Calculated properties

With PBEsol on HSE06 geometries, we obtain for the vacancy-Sc pair (VO–ScHf) in polar orthorhombic HfO2 [Pca2_1, no. 29] (charge +2, spin 1/2, on the O site with 3 Hf at a mean 2.10 Å, about C1 symmetry, nucleus: O with 2 Hf at 2.15 to 2.24 Å and 1 Sc at 2.26 Å, with the most spin) (remark: the electron may be partly the host's own) an isotropic hyperfine parameter a for ¹⁷O of -22.7 MHz, a ¹⁷O dipolar hyperfine coupling T (A∥ = a_iso + 2T) of -80.7 MHz, an e²qQ/h for ¹⁷O of -7.95 MHz and a Voronoi atomic spin population ρ of 0.542 electrons. Calculations on Mg migration by the vacancy mechanism in HfN [Fm-3m] (on Hf's site, paired with a vacancy of Hf) with optB86b-vdW on r²SCAN geometries (remark: not checked against measurements; activation energies built on it missed their lab check) yield a migration barrier in all three dimensions of 4.44 eV and an energy of the highest solute–vacancy exchange transition state above the lowest-energy solute–vacancy pair of 2.43 eV. Calculations on NiSi2 [Fm-3m, no. 225] (cubic fluorite phase, [110] tensile loading, zero lateral and shear stresses) with r2SCAN meta-GGA yield a strain energy at 1% tensile strain of 0.7 meV/atom, a strain energy at 2.5% tensile strain of 3.9 meV/atom, a strain energy at 5% tensile strain of 14.2 meV/atom, a strain energy at 7.5% tensile strain of 29.8 meV/atom, a strain energy at 10% tensile strain of 51.3 meV/atom and a strain energy at 12.5% tensile strain of 79.1 meV/atom. Calculations on AcOOH-mediated oxidation of the silicon model compound Si(OH)3–SiH2F at its Si–Si bond in water (reactants plus 3 explicit H2O, etchant conc. 1 M, multistep oxidative route) with LC-ωPBE-D3(BJ)/SMD//B3LYP-D4 (remark: this method missed its lab check; the change with temperature is unreliable; a lower path may exist) yield a lg(k/s⁻¹) per bond from Eyring theory at 80 °C and c(etchant) = 1 mol/L of 0.5. Calculations on Ir thermal ALD process Ir(CH2CHCH2)(CO)3/O3/H2 on Ir(111) (doses: 10 Pa for 2 s then 100 Pa for 10 s then 100 Pa for 10 s, with 5 s purges) with a mean-field microkinetic model on RPBE//rev-vdW-DF2 (worse than guessing on published processes) (remark: this model missed its lab check; the model has no sink for the precursor's carbon, so any that stays limits growth; etching; that may be false, as this functional puts deposition too far uphill; etching may be this functional's error) yield a net number of Ir atoms deposited per unit area per cycle at 200 °C of -5.8e+06 atoms/nm², a net number of Ir atoms deposited per unit area per cycle at 300 °C of -5.3e+06 atoms/nm² and a net number of Ir atoms deposited per unit area per cycle at 400 °C of -4.9e+06 atoms/nm². With r²SCAN molecular dynamics, we obtain for the recoil ejection of AlCl from the surface of clean Al(100) surface after addition of 6.3 Cl/nm² (kick along the outward normal to the group fragment of 1 Al and 1 Cl as a whole with ligands that it shared with its neighbours, which has 7 Al-Al and 1 Cl-Al bonds to the surface and whose Al lies 5.03 Å below the highest atom, 1.27 nm² cell at 0 K, one trajectory after a recoil of 4.885 eV) a greatest force pulling the fragment of 1 Al and 1 Cl back of 1.94 eV/Å, a rise of the fragment of 1 Al and 1 Cl at the greatest force of 1.52 Å, an angle of its flight from the normal (as the fragment of 1 Al and 1 Cl comes clear) of 33 degrees, a kinetic energy of its lateral motion (as the fragment of 1 Al and 1 Cl comes clear) of 0.12 eV, a kinetic energy of its rotation and vibration (as the fragment of 1 Al and 1 Cl comes clear) of 0.26 eV and a kinetic energy of the slab (as the fragment of 1 Al and 1 Cl comes clear) of 0.72 eV. Calculations on Cl on C's site next to Ti on Si's site in 4H-SiC [P63mc] (4H polytype, charge -1, spin 1, on the quasi-cubic site of C and the quasi-cubic site of Si, about Cs symmetry, nucleus: C with 3 Si at 1.81 to 1.82 Å and 1 Ti at 2.05 Å, 2.05 Å from the atom with the most spin, mean of 3 alike) with PBEsol on HSE06 geometries yield a ¹³C Fermi contact term a of -4.70 MHz, an axial component b of the carbon-13 hyperfine tensor (A∥ = a + 2b) of 1.56 MHz and a Voronoi atomic spin population ρ of 0.041 electrons. With r²SCAN ΔSCF on r²SCAN+rVV10 geometries, we obtain for an Al atom (in C4H10AlO; bonded to C and O, and to 3 O of the surface) of reacted AlMe2(OiPr) (split into C4H10AlO (on Ga and O) and CH3 (on Ga)) on adsorbate-free β-Ga2O3(010) (adsorbed at a surface density of 0.73 × 10¹⁴ per cm²) (remark: not checked against measurements; the surface is metastable, as it has a lower form; other products may be lower) a ΔBE(Al 2p3/2) vs. Al bonded to O and 2 C in AlMe2(OiPr) gas of -0.36 eV, an initial-state part of the Al 2p3/2 shift (relative to Al bonded to O and 2 C in gaseous AlMe2(OiPr)) of 0.84 eV and a final-state part of the Al 2p3/2 core-level shift relative to Al bonded to O and 2 C in gas-phase AlMe2(OiPr) of -1.20 eV. Calculations on the aqueous cleavage of the In-N bond of In(OH)F(H2O)-NHIn(OH)2(H2O) (a cluster model of InN) by H2O2 (keeping its O-O bond) (3 further explicit waters, etchant at 1 mol/L, a path on which the metal first binds the new group) with PBE0-D3(BJ)/SMD//B3LYP-D4 (remark: this method missed its lab check; includes the metal's uptake of water; the metal may hold too few waters; forms with a further bridge, which can be much lower, were left out) yield a Gibbs energy change ΔG for forming the prereaction complex from the separated reactants at 25 °C of -25.5 kJ mol⁻¹, a Gibbs energy of activation Δ‡G for TS1 measured from the isolated reactants (formation of the In-O bond, 25 °C) of -13.8 kJ mol⁻¹, a ΔG(INT) relative to isolated reactants (bond unbroken, new metal-bound group other than H₂O, T = 25 °C) of -28.8 kJ mol⁻¹, a relative Gibbs energy of TS2 (In-N cleavage and H transfer, 25 °C, separated reactants = 0) of 32.7 kJ mol⁻¹ and a ΔG of the product complex vs. separated reactants (25 °C) of -22.1 kJ mol⁻¹. With ωB97M-V//r²SCAN+rVV10, we obtain for NO over chlorinated rutile TiO2(110) bearing Cl at 2.6 nm⁻² in terminal and 2.6 nm⁻² in bridging sites (molecularly adsorbed at 0.87 per nm²) (remark: not checked against measurements; depends on the slab's thickness) an adsorption energy (negative if bound) of -0.44 eV. With r2SCAN meta-GGA, we obtain for an O atom (bonded to 1 Ga and 3 Zn; 3.37 Å from the defect) at interstitial H (charge -1; as a hydroxyl; nearest metals Ga at 2.3 Å, Zn at 2.4 Å, Zn at 2.6 Å, Zn at 2.7 Å and Zn at 3.0 Å) in amorphous Ga-Zn oxide (Ga:Zn = 1:2) (remark: such values missed their lab check; a learned potential made the glass; metals trap two of the electrons, and in HSE06 such forms are almost never as stable as charge +1; includes a lasting rearrangement of the glass) a ¹⁷O quadrupolar coupling constant C_Q of -3.26 MHz and an EFG asymmetry parameter η of 0.61. Calculations on a Ga atom (with a share of the trapped electrons; neighbours O at 1.89, 1.91 and 2.04 Å; nearest metal Zn at 2.62 Å; 1.51 Å from the defect) at an O vacancy (charge 0; the missing O was bonded to 2 Ga and 1 Zn; nearest metals Ga at 1.5 Å, Zn at 1.8 Å, In at 2.5 Å, Ga at 3.0 Å and Zn at 3.2 Å) in amorphous In-Ga-Zn oxide (In:Ga:Zn = 2:3:1) with LAK ΔSCF on r²SCAN geometries (remark: not checked against measurements; a learned potential made the glass) yield a Ga 2p BE shift vs. mean Ga BE of the defect-free film of -0.74 eV. With B2GP-PLYP-D3(BJ)//ωB97X-D3(BJ), we obtain for the gas-phase channel e⁻ + SbCl3·C4H8O → SbCl3 + C4H8O•⁺ + 2 e⁻ (thf: tetrahydrofuran) (remark: not checked against measurements) a thermochemical threshold at 0 K of 9.82 eV. Calculations on the abstraction reaction SiH2I2 + Br → SiHI2 + HBr in the gas phase with transition-state theory with Eckart tunneling on r²SCAN-D4//ωB97X-D3(BJ) (remark: overstated, as the saddle lies below the reactants) yield a log10 of the high-pressure-limit rate constant (cm³ molecule⁻¹ s⁻¹) at 100 °C of -9.6, a log10 of the high-pressure-limit rate constant (cm³ molecule⁻¹ s⁻¹) at 200 °C of -9.5, a log10 of the high-pressure-limit rate constant (cm³ molecule⁻¹ s⁻¹) at 300 °C of -9.5 and a log10 of the high-pressure-limit rate constant (cm³ molecule⁻¹ s⁻¹) at 400 °C of -9.4. With LAK on r²SCAN geometries, we obtain for C-doped InSb (F-43m, 9.0×10²⁰ cm⁻³, 6.25% of Sb sites substituted) (periodic dopant array, charge state q = 0, cell fixed to the undoped r2SCAN+rVV10 lattice, no SOC) (remark: not checked against measurements) a band velocity at the Fermi surface normalized to the undoped band's (corrected for the dopant array's band folding) of 0.94, a spectral weight of the unfolded band at the Fermi surface of 87 %, a C band character at E_F of 1.3 % and a wavefunction weight of the undoped band on the replaced atom at k_F of 4.8 %. Calculations on the vacancy-S pair (VSi–SO) in α-quartz SiO2 (-1 charge state, S = 1/2, symmetry close to C1) with PBEsol on HSE06 geometries (remark: this charge is never the stable one) yield a net unpaired spin on all oxygen atoms combined of 0.43 electrons, a net unpaired spin on all sulfur atoms combined of 0.54 electrons and a net unpaired spin on all silicon atoms combined of 0.04 electrons. With LAK on r²SCAN geometries, we obtain for an O atom (bonded to 1 In and 2 Ga; to 2 In and 2 Ga without the defect; 3.29 Å from the defect) at interstitial H (charge -1; as a hydroxyl; nearest metals Ga at 2.3 Å, Ga at 2.7 Å, Ga at 2.7 Å, Ga at 2.7 Å and In at 2.8 Å) in amorphous In-Ga oxide (In:Ga = 1:5) (remark: such values missed their lab check; a learned potential made the glass; metals trap two of the electrons, and in HSE06 such forms are almost never as stable as charge +1; includes a lasting rearrangement of the glass) a ¹⁷O quadrupolar coupling constant C_Q of 2.61 MHz. Calculations on the AbBcBbA BcCaCcB to AbBcBbA CaAbAaC sliding transition of a parallel WSi2N4 bilayer (under -4% biaxial strain, stacking listed bottom to top, anions in uppercase) with r²SCAN+rVV10 (remark: this method missed its lab check) yield a width of a shear domain wall in the Frenkel–Kontorova model of 8.48 nm. Calculations on the reaction Cu(P(CH3)3)(Cp)* + H* → Cu(P(CH3)3)* + CpH* on Al/Cu-terminated θ-CuAl2(101) with harmonic transition-state theory on RPBE//rev-vdW-DF2 (remark: a bond is so stretched that an adsorbate may be little more than its pieces; only an estimate, as no saddle converged) yield a lg(k_f/s⁻¹) at 200 °C, site-normalised, unit coverages of 5.7, a lg(k_f/s⁻¹) at 300 °C, site-normalised, unit coverages of 6.9 and a lg(k_f/s⁻¹) at 400 °C, site-normalised, unit coverages of 7.8. Calculations on a Ga atom (bonded to 4 O; 3.45 Å from the defect) at an O vacancy holding one H (charge +1; as H on metal; the missing O was bonded to 1 Ga and 2 Zn; nearest metals Zn at 1.6 Å, Zn at 1.9 Å, Ga at 2.8 Å, Ga at 3.2 Å and Ga at 3.4 Å) in gallium zinc oxide (amorphous, 1 Ga per 1 Zn) with LAK on r²SCAN geometries (remark: such values missed their lab check; a learned potential made the glass; includes a lasting rearrangement of the glass) yield a ⁷¹Ga quadrupolar coupling constant C_Q of 19.4 MHz. Calculations on the H-Al pair (H_{i}–Al_{La}) in A-type La2O3 (charge 0, spin 1/2, about C1 symmetry, nucleus: La with 7 O at 2.33 to 2.75 Å, 3.86 Å from the atom with the most spin) with HSE06 hybrid DFT (remark: this charge is never the stable one; the cell is far too small for this state; the isotropic part lacks core polarization) yield a smallest-magnitude principal value of the HFC tensor A(¹³⁹La) of 22.4 MHz, a middle eigenvalue of the ¹³⁹La hyperfine interaction tensor (ordered by absolute value) of 23.4 MHz and a largest-magnitude principal value of the HFC tensor A(¹³⁹La) of 23.6 MHz. With r2SCAN meta-GGA, we obtain for a C dangling bond with three Si back bonds near the interface of SiO2 on 4H-SiC{0001} polar faces (0.8 Å into the 4H-SiC from interface 2, the C face, (000-1), of 4H-SiC against SiO2, total charge -1, reaction: C-H → bare C + H in a nearby bond) (remark: one path at one site in one model; the bonds that change differ from those named; the same calculation in HSE06 missed its lab check) an E_a (forward) of 2.83 eV, a backward barrier of 2.09 eV and a reaction energy ΔE_r (E_FS − E_IS) of 0.74 eV. With r2SCAN meta-GGA, we obtain for O substituting for P at the Ga core of the Lomer edge dislocation in GaP [F-43m, no. 216] (Burgers vector 1/2⟨110⟩, line along ⟨110⟩, glide plane (001), core structure: 5/7 ring, one defect per 15.4 Å of line) (remark: the crystal between the cell's cores is strongly sheared) a nearest-neighbour distance of O in the bulk, charge state +1 of 2.02 Å and a Löwdin charge of O in the bulk, charge state +1 of -0.67 e. With transition-state theory on RPBE//r²SCAN+rVV10, we obtain for the etch step (*N)(*O)2Si(NH2) + HF(g) + H2O(g) → (*N)(*O)SiF(NH2) + *OH + H2O(g) (HF breaking the Si-O back bond, with H2O as the proton's relay) on non-crystalline Si2N2O with functional groups at areal densities of 1.7 nm⁻² (NH2), 3.4 nm⁻² (OH) and 3.4 nm⁻² (NH) (at the Si atom initially bonded to two O (1.63, 1.64 Å) and two N (1.71, 1.72 Å), 1.63 Å bond cleaved, 1.18 nm² surface cell) (remark: r2SCAN+rVV10 missed its lab check on barriers; a higher saddle may lie on the way; a lower path may exist; its edge-sharing tetrahedra may be unusually reactive; one patch of a glass that a learned potential made; one site of one small amorphous model; the surface is metastable, as it has a lower form) a base-10 logarithm of the first-order rate constant in s⁻¹ for reaction of the adsorbed reactant at 25 °C of -10.2, a base-10 logarithm of the first-order rate constant in s⁻¹ for reaction of the adsorbed reactant at 250 °C of -0.7 and a base-10 logarithm of the first-order rate constant in s⁻¹ for reaction of the adsorbed reactant at 600 °C of 4.4.